CCSD(T)//ωB97X-D3(BJ) predicts that CHCl⁺ formation from gas-phase CHFCl (e⁻ + CHFCl → CHCl⁺ + F + 2e⁻) (remark: not checked against measurements) has a thermochemical threshold E_th(0 K) of 13.91 eV. ωB97M-V//ωB97X-D3(BJ) gives the gas-phase dissociative ionization e⁻ + ZnF → Zn⁺ + F + 2 e⁻ (remark: not checked against measurements) a thermochemical threshold E_th(0 K) of 12.32 eV. B2GP-PLYP-D3(BJ)//ωB97X-D3(BJ) predicts that the gas-phase dissociative electron attachment e⁻ + Co(allyl)(CO)2 → Co(allyl)(CO)⁻ + CO (remark: not checked against measurements; the double hybrid and the other functionals disagree; spin-contaminated) has a thermochemical threshold E_th(0 K) of 2.05 eV. r2SCAN-D4//ωB97X-D3(BJ) predicts that the loss of O⁻ from IrO2Cl on gas-phase electron attachment to leave neutral IrOCl (remark: not checked against measurements) has a thermochemical threshold E_th(0 K) of 3.74 eV. PBE0-D3(BJ)//ωB97X-D3(BJ) predicts that the gas-phase dissociative electron attachment e⁻ + MoCl5(NMe3) → MoCl5⁻ + NMe3 (remark: not checked against measurements) has a thermochemical threshold E_th(0 K) of -3.24 eV. r2SCAN-D4//ωB97X-D3(BJ) predicts that the gas-phase ion-pair formation e⁻ + CF2BrCF2Br → CF2Br⁺ + CF2Br⁻ + e⁻ (parent molecule: 1,2-dibromotetrafluoroethane) (remark: not checked against measurements) has a thermochemical threshold E_th(0 K) of 9.68 eV. PBE0-D3(BJ)//ωB97X-D3(BJ) gives the gas-phase dissociative ionization e⁻ + PCl2(OSiMe3) → PCl(OSiMe3)⁺ + Cl + 2 e⁻ (remark: not checked against measurements) a thermochemical threshold E_th(0 K) of 10.66 eV. ωB97M-V//ωB97X-D3(BJ) predicts that the gas-phase dissociative electron attachment e⁻ + Se(NMe2)(OH) → Se(OH) + NMe2⁻ (remark: not checked against measurements) has a thermochemical threshold E_th(0 K) of 1.75 eV. B2GP-PLYP-D3(BJ)//ωB97X-D3(BJ) gives the gas-phase dissociative electron attachment e⁻ + RhOF2 → RhF2⁻ + O (remark: not checked against measurements) a thermochemical threshold E_th(0 K) of 0.83 eV. ωB97M-V//ωB97X-D3(BJ) gives electron-impact ion-pair formation from gas-phase WO2Br giving WO2⁺ and Br⁻ (remark: not checked against measurements) a thermochemical threshold E_th(0 K) of 9.72 eV. PBE0-D3(BJ)//ωB97X-D3(BJ) predicts that the loss of O⁻ from TeO(OH) on gas-phase electron attachment to leave neutral Te(OH) (remark: not checked against measurements) has a thermochemical threshold E_th(0 K) of 2.40 eV. r2SCAN-D4//ωB97X-D3(BJ) gives the gas-phase dissociative electron attachment e⁻ + SiH3(NMe2) → SiH2(NMe2)⁻ + H (remark: not checked against measurements) a thermochemical threshold E_th(0 K) of 2.60 eV.